DFT (r2SCAN) predicts that the (10-10) α-uranium trioxide surface (P-3m1, No. 164) (9.8 Å film) has an E_vac − E_CBM of 5.77 eV. DFT (r2SCAN) predicts that the (100) Si3Ge2Sn surface (I-4m2, No. 119) (4.0 Å film, hydrogen-capped) has an E_vac − E_CBM of 3.14 eV. WC gives the (11-20) SrCu2Se2 surface (P-3m1, No. 164) (4.1 Å film) an E_vac − E_CBM of 2.67 eV. WC predicts that the (001) MgY2F8 surface (C2/m, No. 12) (4.3 Å film) has an E_vac − E_CBM of 1.80 eV. DFT (PBEsol) predicts that the (10-10) surface of GaSiO3 (P-31m) (8.1 Å film) has an E_vac − E_CBM of 4.37 eV. hybrid DFT (HSE06) gives the (100) lead diselenide surface (I4/mcm, No. 140) (9.6 Å film) an E_vac − E_CBM of 4.63 eV. hybrid DFT (HSE06) gives the (11-20) SrCaSi4 surface (P-3m1, No. 164) (3.9 Å film) (remark: doubtful: this k-mesh is coarse for a metal) an E_vac − E_CBM of 3.63 eV. DFT (r2SCAN) predicts that the (100) LaCuS2 surface (Pnma, No. 62) (7.2 Å film) has an E_vac − E_CBM of 2.94 eV. DFT (r2SCAN) predicts that a freestanding sheet of MnCoO4 (C2/m, No. 12) (3 layers) has an E_vac − E_CBM of 7.73 eV. hybrid DFT (HSE06) predicts that the (110) In3P2Sb surface (Cmc21, No. 36) (8.4 Å film) has an E_vac − E_CBM of 3.63 eV. hybrid DFT (HSE06) predicts that the (11-20) NaTl2CrCl6 surface (P-3m1, No. 164) (10.3 Å film) has an E_vac − E_CBM of 3.86 eV. DFT (PBEsol) predicts that the (010) monoclinic scandium oxyfluoride surface (7.7 Å film) has an E_vac − E_CBM of 1.14 eV. DFT (r2SCAN) gives the (11-20) Li3AcBi2 surface (P-3m1, No. 164) (7.1 Å film) an E_vac − E_CBM of 3.31 eV. DFT (PBEsol) predicts that the (100) Ga3N2P surface (C2, No. 5) (10.1 Å film) has an E_vac − E_CBM of 4.43 eV. HSE06+D3 predicts that a freestanding sheet of tin disulfide (R-3m, No. 166) (3 layers) has an E_vac − E_CBM of 4.93 eV. In experiments on SnS2 (P-3m1), the electron affinity is 4.16 eV (single crystal, 300 K, slight surface contamination, possible band bending, XPS and IPES). hybrid DFT (HSE06) predicts that the (100) BeHgZnS3 surface (Imm2, No. 44) (5.6 Å film) has an E_vac − E_CBM of 3.74 eV. r²SCAN+rVV10 predicts that a neutral chlorine vacancy in a sheet of CuC4N2H4Cl2 (26-atom cell) (remark: doubtful) has an E_vac − E_CBM of 3.72 eV. DFT (LDA) predicts that the (11-20) surface of ScSH (P-6m2) (8.7 Å film) has an E_vac − E_CBM of 3.95 eV. mBEEF gives the (11-20) BaHfAs2 surface (R-3m, No. 166) (8.0 Å film) an E_vac − E_CBM of 3.00 eV. HSE12 gives the (110) Cs2KCrBr6 surface (Fm-3m, No. 225) (11.8 Å film) an E_vac − E_CBM of 3.84 eV. DFT (PBEsol) predicts that the (100) AgVF6 surface (C2/m, No. 12) (7.8 Å film) has an E_vac − E_CBM of 6.47 eV. DFT (PBEsol) predicts that the (110) lithium iodide surface (Fm-3m, No. 225) (6.3 Å film) has an E_vac − E_CBM of 2.24 eV. As measured, LiI (Fm-3m) has an electron affinity of 1.4 eV. DFT (PBEsol) predicts that the (001) surface of SnGe (P21) (15.1 Å film, hydrogen-capped) has an E_vac − E_CBM of 4.32 eV. hybrid DFT (HSE06) predicts that a (100) film of AgAlO2 (about 11 Å thick, with Cu for the outermost Ag) has an E_vac − E_CBM of 3.96 eV.